First-principles data

Q: What does DFT-r2SCAN give for Ge5Si11 [Cm]?
A: The average Bader charge of Ge is -0.26 e and the average Bader charge of Si is 0.12 e.

Task: estimate the DFT-r2SCAN result for IrAuSb4 [P21/c].
Answer: average Bader charge of Ir -0.86 e, average Bader charge of Au -0.72 e and average Bader charge of Sb 0.39 e

Task: estimate the DFT-r2SCAN result for Y2Cu4Ge3Si [P-4m2].
Answer: average Bader charge of Y 1.73 e, average Bader charge of Cu -0.36 e, average Bader charge of Ge -0.59 e and average Bader charge of Si -0.25 e

Task: estimate the DFT-r2SCAN result for Zr3Co2PtAl3 [P-62m].
Answer: average Bader charge of Zr 1.47 e, average Bader charge of Co -1.96 e, average Bader charge of Pt -3.51 e and average Bader charge of Al 1.01 e

Task: estimate the r2SCAN+rVV10 result for Sb3AsSe6 [P2_1/m].
Answer: average Bader charge of Sb 1.00 e, average Bader charge of As 0.58 e and average Bader charge of Se -0.60 e

Q: What does DFT-r2SCAN give for TiIr4Zn3 [I4/mmm]?
A: The average Bader charge of Ti is 1.64 e, the average Bader charge of Ir is -0.84 e and the average Bader charge of Zn is 0.58 e.

Q: What does r2SCAN+rVV10 give for C22H42Cl4N4Pd [C2/m]?
A: The average Bader charge of N is -1.31 e, the average Bader charge of H is 0.05 e, the average Bader charge of Pd is 0.64 e, the average Bader charge of C is 0.22 e and the average Bader charge of Cl is -0.58 e.

Task: estimate the r2SCAN+rVV10 result for C15H15NO3S [P-1].
Answer: average Bader charge of C 0.07 e, average Bader charge of H 0.09 e, average Bader charge of O -1.33 e, average Bader charge of N -1.45 e and average Bader charge of S 3.14 e

Q: What does r2SCAN+U give for La3PuO8 [Cmcm]?
A: The average Bader charge of La is 2.19 e, the average Bader charge of Pu is 2.73 e and the average Bader charge of O is -1.16 e.

Q: What does DFT-r2SCAN give for Pa2Os3Si [R-3m]?
A: The average Bader charge of Pa is 1.40 e, the average Bader charge of Os is -1.08 e and the average Bader charge of Si is 0.42 e.

Task: estimate the DFT-r2SCAN result for CuV4O11 [Cm].
Answer: average Bader charge of Cu 1.36 e, average Bader charge of V 2.32 e and average Bader charge of O -0.97 e

Task: estimate the DFT-r2SCAN result for Na2S4O6·2H2O [C2].
Answer: average Bader charge of Na 0.91 e, average Bader charge of H 0.62 e, average Bader charge of S 1.65 e and average Bader charge of O -1.36 e